First-principles data

CuMgCdInSe4 in I-4 by DD-r2SCANH with spin-orbit coupling => offset of the lowest direct gap above the band gap computed with DD-r²SCANH 0.00 eV
Zn2AuInO4 in R-3m by DD-r2SCANH with spin-orbit coupling => offset of the lowest direct gap above the band gap computed with DD-r²SCANH 1.02 eV
cubic bismuth orthoniobate in P2₁3 by DD-r2SCANH with spin-orbit coupling => offset of the lowest direct gap above the band gap computed with DD-r²SCANH 0.01 eV
rhombohedral Si₆B₇P₇H₃₆ in R3m by DD-r2SCANH => offset of the lowest direct gap above the band gap computed with DD-r²SCANH 0.01 eV
monoclinic titania in C2/c by DD-r2SCANH => offset of the lowest direct gap above the band gap computed with DD-r²SCANH 0.03 eV
hexagonal barium carbonate in P-62m by DD-r2SCANH with spin-orbit coupling => offset of the lowest direct gap above the band gap computed with DD-r²SCANH 0.05 eV
tetragonal copper(I) orthovanadate in I-42m by DD-r2SCANH with spin-orbit coupling => offset of the lowest direct gap above the band gap computed with DD-r²SCANH 0.16 eV
NbVO5 in Cm by DD-r2SCANH with spin-orbit coupling => offset of the lowest direct gap above the band gap computed with DD-r²SCANH 0.39 eV
MgSiO3 in C2/m by DD-r2SCANH => offset of the lowest direct gap above the band gap computed with DD-r²SCANH 0.05 eV
InI2 in Pnna by DD-r2SCANH with spin-orbit coupling => offset of the lowest direct gap above the band gap computed with DD-r²SCANH 0.00 eV
tetragonal zinc aluminum selenide in P-42c by DD-r2SCANH with spin-orbit coupling => offset of the lowest direct gap above the band gap computed with DD-r²SCANH 0.31 eV
tetragonal C2S in P-42m by DD-r2SCANH => offset of the lowest direct gap above the band gap computed with DD-r²SCANH 0.03 eV
CdBr2Cl3 in P1 by DD-r2SCANH with spin-orbit coupling => offset of the lowest direct gap above the band gap computed with DD-r²SCANH 0.00 eV
Sc₂ZnS₄ thiospinel by DD-r2SCANH with spin-orbit coupling => offset of the lowest direct gap above the band gap computed with DD-r²SCANH 0.00 eV
rock-salt BaO in Fm-3m by DD-r2SCANH with spin-orbit coupling => offset of the lowest direct gap above the band gap computed with DD-r²SCANH 0.00 eV
tetragonal barium acetylide in I-4m2 by DD-r2SCANH with spin-orbit coupling => offset of the lowest direct gap above the band gap computed with DD-r²SCANH 0.05 eV
orthorhombic silver orthovanadate in Pmn2₁ by DD-r2SCANH with spin-orbit coupling => offset of the lowest direct gap above the band gap computed with DD-r²SCANH 0.00 eV
triclinic calcium acetylide in P-1 by DD-r2SCANH => offset of the lowest direct gap above the band gap computed with DD-r²SCANH 0.50 eV
hexagonal sodium niobium oxide in P6₃/mmc by DD-r2SCANH with spin-orbit coupling => offset of the lowest direct gap above the band gap computed with DD-r²SCANH 0.00 eV
trigonal UPaLiO₆ in P3₁12 by DD-r2SCANH with spin-orbit coupling => offset of the lowest direct gap above the band gap computed with DD-r²SCANH 0.02 eV
monoclinic VAl₃O₇ in C2 by DD-r2SCANH => offset of the lowest direct gap above the band gap computed with DD-r²SCANH 0.00 eV
Cs4Cu3AuTe14Se2 in P1 by DD-r2SCANH with spin-orbit coupling => offset of the lowest direct gap above the band gap computed with DD-r²SCANH 0.05 eV
orthorhombic BiBaS₂F in Pmn2₁ by DD-r2SCANH with spin-orbit coupling => offset of the lowest direct gap above the band gap computed with DD-r²SCANH 0.01 eV
Na3VO4 in P63mc by DD-r2SCANH => offset of the lowest direct gap above the band gap computed with DD-r²SCANH 0.05 eV